We ran r²SCAN+U on Ca<sub>3</sub>EuMn<sub>2</sub>O<sub>8</sub> (P4mm, No. 99) and found that its site moments (Eu) is -6.19 μB.
When MoNb<sub>2</sub>Ti<sub>6</sub> (P-3m1, No. 164) is calculated with r2SCAN, the site moments (Nb) is -0.21 μB and the site moments (Mo) is -0.40 μB.
We ran r2SCAN on IrPdS<sub>4</sub>V (Imma, No. 74) and found that its site moments (Pd) is -0.10 μB, its site moments (Ir) is 0.12 μB and its site moments (V) is 1.58 μB.
We ran r2SCAN on Ta2CoAs (P21/m) and found that its site moments (Co) is 0.66 μB.
We ran r²SCAN+U on F<sub>6</sub>TiY (Immm, No. 71) and found that its site moments (Ti) is 0.73 μB.
We ran r2SCAN on TiV<sub>4</sub>W<sub>3</sub> (P4/mmm, No. 123) and found that its site moments (Ti) is 0.54 μB and its site moments (V) is 0.44 μB.
When Hf<sub>3</sub>TiV<sub>8</sub> (Cm, No. 8) is calculated with r2SCAN, the site moments (Ti) is 0.58 μB.
We ran r2SCAN on Eu(NH3)(BH4)2 (Pnma) and found that its site moments (Eu) is 6.74 μB.
We ran r2SCAN on NiPd3Ga (C2/m) and found that its site moments (Ni) is 1.00 μB.
We ran r2SCAN on C<sub>2</sub>Cr<sub>2</sub>Mn<sub>3</sub> (C2/c, No. 15) and found that its site moments (Cr) is -2.03 μB and its site moments (C) is -0.08 μB.
When CoFe<sub>2</sub>V (Fm-3m, No. 225) is calculated with r2SCAN, the site moments (V) is -1.49 μB, the site moments (Fe) is 2.87 μB and the site moments (Co) is 1.94 μB.
We ran r2SCAN on GaPd<sub>6</sub>W (P4/mmm, No. 123) and found that its site moments (W) is 0.45 μB.